transition-state theory on optB88-vdW//r2SCAN+rVV10 run on methyl-terminated amorphous SiO2 with residual OH (2.8 Si-CH3 and 1.4 OH per nm²), a model of SiOCH, p-toluidine adsorbed, 10 Pa gas pressure, 1.45 nm² cell (remark: not checked against measurements; one patch of a glass that a learned potential made; the slab may have a lower form) finished: log10 of the equilibrium site occupancy (fraction of sites) by the intact molecule at 250 °C, neglecting reactions = -2.8
HSE06 hybrid DFT run on low-density a-InGaZnO4 containing one V_O, ρ = 5.53 g cm⁻³, EF − E_CBM = 0, Δμ = 0 with respect to ½O2 (remark: a learned potential made the glass; not checked against measurements) finished: standard deviation over samples of the formation energy at the most stable site, charge +2 = 0.17 eV, standard deviation over samples of the formation energy at the most stable site, charge 0 = 0.17 eV